{"formula": "TiSi2", "sg": "Fddd", "case": "substrate-free layer, 0.62 nm thick, parallel to the (010) plane, a < b < c setting, 9 layers of atoms, top and bottom cleaved 0.72 Å beyond the next Ti layer to expose Si, top covered with an ordered array of 4.9 H adatoms per nm²", "xc": "PBEsol on rescaled r²SCAN geometries", "remark": "not checked against measurements", "[E(slab + n H) − E(slab) − (n/2) E(H2)]/n without ZPE [eV]": -0.47}
{"formula": "Nb", "sg": "Im-3m", "case": "substrate-free layer, 1.17 nm thick, parallel to the (110) plane, slab of 5 atomic layers, ordered H adlayer (6.4 atoms/nm²) on the top surface", "xc": "r²SCAN", "remark": "not checked against measurements", "[E(slab + n H) − E(slab) − (n/2) E(H2)]/n without ZPE [eV]": -1.01}